Computed values

oxygen vacancy in amorphous In–Ga–Zn–O (In:Ga:Zn = 2:3:1) by HISS (remark: a learned potential made the glass; leaves out levels buried in the valence band; some of its traps are shallow in r2SCAN, and may ionise in a larger cell) -> standard deviation over sites of the filled Kohn-Sham defect level (charge 0) 0.62 eV
oxygen vacancy in amorphous In–Ga–Zn–O (In:Ga:Zn = 3:2:1) by HSE06 (relaxed in HSE06) (remark: a learned potential made the glass; probably too shallow; leaves out levels buried in the valence band; some of its traps are shallow in r2SCAN, and may ionise in a larger cell) -> standard deviation over sites of the filled Kohn-Sham defect level (charge 0) 0.31 eV
an O vacancy in amorphous InGaZnO4 of low density (4.75 g/cm³) by HSE06 (relaxed in HSE06) (remark: a learned potential made the glass; probably too shallow; leaves out levels buried in the valence band) -> standard deviation over sites of the filled Kohn-Sham defect level (charge 0) 0.39 eV
hydrogen interstitial (H_i) in a-In-Ga-Zn-O with In:Ga:Zn = 2:1:1 by HSE06 (relaxed in HSE06) (remark: a learned potential made the glass; not checked against measurements; leaves out levels buried in the valence band; some of its traps are shallow in r2SCAN, and may ionise in a larger cell) -> standard deviation over sites of the filled Kohn-Sham defect level (charge -1, as a hydroxyl beside two trapped electrons) 0.36 eV